Calculated properties

r2SCAN+D4 predicts that sulvanite Cu3VS4 (P-43m) has a highest phonon frequency as q → 0 including the nonanalytic term of 461 1/cm.

PBE predicts that α-KLuW has a highest phonon frequency as q → 0 including the nonanalytic term of 907 1/cm.

HSE06 predicts that delafossite copper gallium oxide (R-3m, No. 166) has a highest phonon frequency as q → 0 including the nonanalytic term of 764 1/cm.

revPBE+D3 gives platinum diselenide (PtSe₂) (P-3m1, No. 164) (remark: the same as without the splitting, since it is a metal in revPBE+D3) a highest phonon frequency as q → 0 including the nonanalytic term of 220 1/cm.

r2SCAN+D3 predicts that portlandite (hydrated lime) has a highest phonon frequency as q → 0 including the nonanalytic term of 3818 1/cm.

PBE predicts that rubidium chlorate (RbClO₃) (R3m, No. 160) has a highest phonon frequency as q → 0 including the nonanalytic term of 974 1/cm.

PBE0 predicts that zincblende gallium(III) phosphide (F-43m, No. 216) has a highest phonon frequency as q → 0 including the nonanalytic term of 405 1/cm and a Γ-point LO phonon wavenumber of 405 1/cm. In experiments on it, the zone-centre LO phonon is 403 cm⁻¹ (approximate, 430 nm particles with bulk-like spectrum, Raman scattering).

r2SCAN+rVV10 predicts that ruthenium oxide (RuO₂) (P4₂/mnm, No. 136) (remark: the same as without the splitting, since it is a metal in r²SCAN+rVV10) has a highest phonon frequency as q → 0 including the nonanalytic term of 720 1/cm.

PBEsol gives K1 O10 V4 (Cmcm, No. 63) (remark: the same as without the splitting, since it is a metal in PBEsol) a highest phonon frequency as q → 0 including the nonanalytic term of 1058 1/cm.

BLYP gives calcium fluoride (CaF₂) (Fm-3m, No. 225) a highest phonon frequency as q → 0 including the nonanalytic term of 443 1/cm and a Γ-point LO phonon wavenumber of 443 1/cm. As measured, CaF2 (Fm-3m) has a zone-centre LO phonon of 474 cm⁻¹ (fluorite, 300 K).

B3LYP predicts that rock-salt KBr (Fm-3m) has a highest phonon frequency as q → 0 including the nonanalytic term of 152 1/cm and a Γ-point LO phonon wavenumber of 152 1/cm. Experimentally, KBr (Fm-3m) has a zone-centre LO phonon of 167 cm⁻¹ (NaCl structure, 90 K, inelastic neutron scattering).

vdW-DF2 predicts that Ti₃GeC₂ MAX phase (remark: the same as without the splitting, since it is a metal in vdW-DF2) has a highest phonon frequency as q → 0 including the nonanalytic term of 612 1/cm.